NiMoCl6 [R-3] | r2SCAN meta-GGA | formation energy from the elements -1.04 eV per atom